{"compound": "amorphous InGaZnO4 (cooled at 270 K/ps)", "system": "In atom (bonded to 5 O; 3.39 Å from the defect) at an O vacancy holding one H (charge +1; as H on metal; the missing O was bonded to 1 In, 1 Ga and 2 Zn; nearest metals Zn at 1.6 Å, In at 2.2 Å, Zn at 2.6 Å, Ga at 3.1 Å and In at 3.4 Å)", "method": "HSE06 on r2SCAN geometries", "remark": "such values missed their lab check, which had only other elements; a learned potential made the glass; includes a lasting rearrangement of the glass; the sign means little, as η is near 1", "¹¹⁵In C_Q [MHz]": -124}
{"compound": "the aqueous cleavage of the Si-N bond of Si(OSiH3)2(OH)-NHSiH3 (a cluster model of silicon oxynitride) by HF2⁻", "system": "3 further explicit waters, etchant at 1 mol/L, associative path", "method": "ωB97M-V/C-PCM//B3LYP-D4", "remark": "this method missed its lab check; the change with temperature is unreliable; a lower path may exist; ωB97M-V's Si-N barriers are far below those from measured etch rates", "log10(k_Eyring/s⁻¹) per bond at 80 °C with 1 mol/L etchant": 1.7}